Simulation summary

* amorphous InGaZnO_x (In/Ga/Zn molar ratio 3/2/1), In atom (bonded to 6 O; 2.85 Å from the defect) at an O vacancy holding two H (charge +2; as one H on metal and a hydroxyl; the missing O was bonded to 3 In and 1 Ga; nearest metals In at 2.1 Å, In at 2.2 Å, Ga at 2.4 Å, In at 2.4 Å and Ga at 3.7 Å): LAK on r2SCAN geometries (remark: such values missed their lab check, which had only other elements; a learned potential made the glass) quadrupole coupling C_Q of ¹¹⁵In 201 MHz
* amorphous Ga-Zn oxide (Ga:Zn = 2:1), O atom (bonded to 2 Ga and 1 Zn; 2.83 Å from the defect) at interstitial H (charge -1; as H on metal; nearest metals Ga at 1.6 Å, Ga at 2.7 Å, Zn at 2.8 Å, Zn at 3.0 Å and Ga at 3.0 Å): LAK on r2SCAN geometries (remark: such values missed their lab check; a learned potential made the glass; usually not the lowest form at this charge; includes a lasting rearrangement of the glass) quadrupole coupling C_Q of ¹⁷O 3.31 MHz